## BiGaBa<sub>6</sub>Sb (P-6)
MS-PBEl results
remark: doubtful: it includes the strain energy of another functional's geometry
excess enthalpy over a mechanical mixture of P-62m Ba<sub>6</sub>GaSb<sub>2</sub> and P-62m Ba<sub>6</sub>GaBi<sub>2</sub>: 0.491 meV/atom

## CuLaCaTe<sub>3</sub> (P2<sub>1</sub>/m)
DFT (PBEsol) results
cell volume per atom: 30 Å3/atom

## SnCdTlKTe<sub>4</sub> (I222), (001) slab, t<sub>film</sub> = 12.7 Å
DFT (r2SCAN) results
specific surface energy: 0.2 J/m²

## NbRhP (Pnma), neutral O interstitial, 24-atom cell
DFT (r2SCAN) results
largest displacement of a host atom: 0.315 angstrom

## YClBr<sub>2</sub> (C2/m)
PET-MAD-S 1.6+D3(BJ) (machine-learned potential) results
cell volume per atom: 34 Å3/atom

## GaIn<sub>7</sub>Se<sub>8</sub> (Cm), isolated sheet, layer count 2
DFT (LDA) results
electron effective mass m*: 0.14 mₑ

## Au4Sn (I4/m)
PET-OMat-S (machine-learned potential) results
K<sub>0</sub>: 104 GPa

## Zn<sub>11</sub>PdCa (P-1), neutral Zn vacancy (site 4 of 7), calculated in a cell of 26 atoms
hybrid DFT (HSE06) results
density of states N(E) averaged over approximately E<sub>F</sub> ± 0.4 eV: 0.286 states/eV per atom

## Ti2SiN (P63/mmc), neutral Ti vacancy, 32-atom cell
MVS results
density of states N(E) averaged over approximately E<sub>F</sub> ± 0.4 eV: 0.406 states/eV per atom

## Ga<sub>3</sub>CoHf<sub>3</sub> (C2/m), (100) slab, t<sub>film</sub> = 9.3 Å
r²SCAN+rVV10 results
specific surface energy: 2.3 J/m²

## Au<sub>3</sub>Sb<sub>2</sub> (Ibam), P replacing Sb, 12.5% P doping
rev-vdW-DF2 results
density of states N(E) averaged over approximately E<sub>F</sub> ± 0.4 eV: 0.409 states/eV per atom

## SrFeN2 (P21/c), (001) surface, 12.3 Å film
DFT (LDA) results
work function φ: 2.6 eV